With a mean-field microkinetic model on optB88-vdW//rev-vdW-DF2 (worse than guessing on published processes), we obtain for two-step (AB) thermal ALD of Rh on single-crystal Rh(111), A = RhF<sub>6</sub>, B = NH<sub>3</sub> (doses: 10 Pa for 2 s then 100 Pa for 10 s, with 5 s purges) (remark: this model missed its lab check; saturation is unsure, as dense layers rebuild the surface) a lower bound of the atomic layer deposition temperature window, scanned over 50–400 °C of 275 °C and an upper edge of the ALD window within the scanned range of 50 to 400 °C of 400 °C.
Calculations on ABC-type thermal ALD of Ir on Ir(111) (A = IrCp(CO)2, B = O<sub>2</sub>, C = CH<sub>3</sub>OH) (doses: 10 Pa for 2 s then 100 Pa for 10 s then 100 Pa for 10 s, with 5 s purges) with a mean-field microkinetic model on r2SCAN+rVV10//rev-vdW-DF2 (worse than guessing on published processes) (remark: this model missed its lab check; the precursor already loosens a ligand as it lands; the model has no sink for the precursor's carbon, so any that stays limits growth) yield a lower bound of the atomic layer deposition temperature window, scanned over 50–400 °C of 250 °C.
Calculations on Ru growth on Ru(0001) by thermal ALD, half-cycle A: Ru(chd)(CO)<sub>3</sub>, half-cycle B: O<sub>2</sub> (doses: 10 Pa for 2 s then 100 Pa for 10 s, with 5 s purges, chd: 1,3-cyclohexadiene) with a mean-field microkinetic model on optB88-vdW//rev-vdW-DF2 (worse than guessing on published processes) (remark: this model missed its lab check; the model has no sink for the precursor's carbon, so any that stays limits growth) yield a lower bound of the atomic layer deposition temperature window, scanned over 50–400 °C of 75 °C.
With a mean-field microkinetic model on rev-vdW-DF2 (worse than guessing on published processes), we obtain for thermal ALD of Mo on Mo(110) from MoH2(EtCp)2, then O2, then CH3OH (doses: 10 Pa for 2 s then 100 Pa for 10 s then 100 Pa for 10 s, with 5 s purges) (remark: this model missed its lab check; the precursor already loosens a ligand as it lands; the model has no sink for the precursor's carbon, so any that stays limits growth; saturation is unsure, as dense layers rebuild the surface; rests on which adsorbates are assumed to crowd each other; the precursor may go on decomposing, so the real window may end far lower; the film may be impure) a lower bound of the atomic layer deposition temperature window, scanned over 50–400 °C of 150 °C.